First-principles data

r2SCAN+rVV10 gives the etch step (*O)2ZrF2 + HF(g) + H2O(g) → (*O)ZrF3···*OH + H2O(g) (HF adding across the Zr-O back bond, with H2O as the proton's relay; once the site has reacted with 1 HF; Zr in place of the reacting Si atom; the site also has a dative bond to *OH) on hydroxylated α-cristobalite SiO2(101) (4.9 OH/nm², single silanols) (cell area 1.63 nm²) a Zr-F distance at the transition state (a bond that the reaction forms) of 2.02 Å, a O-H distance at the transition state (a bond that the reaction forms, shorter of two) of 0.99 Å, a O-H distance at the transition state (a bond that the reaction forms, longer of two) of 1.36 Å, a scissile F–H bond length in the transition structure of 1.68 Å and a scissile O–H bond length in the transition structure of 1.11 Å.